Calculated properties

We ran PBEsol ΔSCF on r²SCAN+rVV10 geometries on a surface Hf atom (bonded to 6 O, and to N of the adsorbate; 3.2 Å below the adsorbate-free surface's top heavy atom) beside intact adsorbed SiH3(NMe2) on amorphous HfO2 with a surface OH density of 6.7 nm⁻² (surface coverage 0.84 nm⁻²) (remark: its lab check passed, but had no case like this; one small patch, and a learned potential made the glass; less sure for a transition metal in a compound) and found that its core-level Hf 4f7/2 binding-energy shift (relative to the substrate's own line) is 0.21 eV.